Calculated properties

Within DFT (r2SCAN), neutral V_Ag in CoAg₃C₆N₆ [No. 162] (supercell size: 32 atoms, reference: pure elements) is found to have an E_f of 2.25 eV.